{"compound": "In2BiGaO6", "space_group": "R3", "method": "PBE+D3(BJ)", "remark": "doubtful: it includes the strain energy of another functional's geometry", "energy of mixing from In3GaO6 and Bi3GaO6 in the R3 structure [meV/atom]": 1.198}